Calculations on an O atom (bonded to 2 Ga and 1 Zn; 3.37 Å from the defect) at an O vacancy holding one H (charge +1; as H on metal; the missing O was bonded to 2 In, 1 Ga and 1 Zn; nearest metals Ga at 2.0 Å, In at 2.0 Å, In at 2.5 Å, Zn at 2.8 Å and Zn at 3.5 Å) in a-InGaZnO₄ (low density, 4.75 g/cc) with r2SCAN (remark: such values missed their lab check; a learned potential made the glass; the sign means little, as η is near 1) yield a quadrupole coupling C_Q of ¹⁷O of 4.94 MHz and a field-gradient asymmetry η of 0.92.
Calculations on the gas-phase reaction TeHF → Te + HF with ωB97M-V//PBE0-D3(BJ) (remark: not checked against measurements; spin-contaminated; the products need a change of spin) yield an activation enthalpy at 298 K (one step) of 186.3 kJ/mol, a Gibbs energy of activation at 298 K and 1 bar (one step) of 186 kJ/mol, a Gibbs energy of activation at 500 K and 1 bar (one step) of 186 kJ/mol and a Gibbs energy of activation at 700 K and 1 bar (one step) of 187 kJ/mol.
Calculations on a Br atom (bonded to H, and to Hf of the surface) of intact adsorbed HBr on bare, unpassivated (-111) surface of the monoclinic polymorph of HfO₂ (θ = 0.76 nm⁻²) with HSE06 ΔSCF on r²SCAN+rVV10 geometries (remark: its lab check passed, but had no case like this; at best metastable, as a reacted form is lower) yield a core-level Br 3d5/2 binding energy (from the vacuum level of the adsorbate-free surface, calibrated to one measured line) of 76.92 eV.
With PBE0-D3(BJ), we obtain for gaseous HfCl4(NMe3) a Hf-Cl distance (centre to ligand) of 2.343 Å, a Hf-N distance (centre to ligand) of 2.473 Å, an intrinsic atomic orbital charge on the central Hf of 1.23 e and a Bader charge on the central Hf of 2.47 e.
With HISS, we obtain for V_O defect in the interface region of a-Al₂O₃ on a-InGaZn₄O₇ (at a depth of 3.9 Å in amorphous Al₂O₃ from interface 2, 4-fold coordinated by Al, EF = E_VBM of a-InGaZn₄O₇, relative to molecular O₂) (remark: one site in one model; not checked against measurements) a formation energy (charge +1) of 2.59 eV and a formation energy (charge 0) of 6.86 eV.
With r²SCAN+rVV10, we obtain for polar orthorhombic ZrO₂ containing Si on 3.12% of cation sites and uncompensated V_O on 3.12% of O sites (zero external stress, one special quasi-random Zr₃₁SiO₆₂ cell, domain-wall-free switching with interchange of the spacer and polar layers) (remark: not checked against measurements) a switching barrier of 43.6 meV per formula unit, an energy of the reversed state relative to the start, with the dopants left in place of 39.1 meV per formula unit and a spontaneous polarization (half the charge switched along c) of 48.2 μC/cm².
Calculations on MeOH adsorbed on bare β-Mo2N(001) (undissociated, 0.69 molecules/nm²) with rev-vdW-DF2 (remark: the same calculation in r2SCAN+rVV10 missed its lab check; the surface is metastable, as it has a lower form) yield an adsorption energy (negative if bound) of -0.95 eV.
Calculations on gaseous NiH(dmap) (name: (1-dimethylamino-2-propoxo)hydridonickel) with ωB97M-V//ωB97X-D3(BJ) (remark: not checked against measurements) yield an adiabatic ionization energy of 8.01 eV, a vertical electron affinity of 0.49 eV, an adiabatic electron affinity of 0.86 eV and an anion vertical detachment energy of 1.02 eV.